DFT results

Task: estimate the r2SCAN+rVV10 result for the reaction P-O + HBr → P-Br + H-O of one molecule with one P-O bond in BPSG (Si28B6P4O75 model, Si:B:P = 14:3:2) (at one 1.58 Å bond picked as typical, with the attacked P bonded to 4 O, and the leaving O to 1 B and 1 P at an angle of 140° to the bond, with the molecule beside it, before it reacts) (remark: the glass is a bond-switching model).
Answer: internuclear distance r between the attacked phosphorus and the leaving oxygen 1.55 Å, internuclear distance r between the attacked phosphorus and the bromine of the attacking molecule 3.64 Å, separation of the migrating hydrogen from the molecule-derived bromine 1.56 Å and r(leaving O···transferred H) 3.22 Å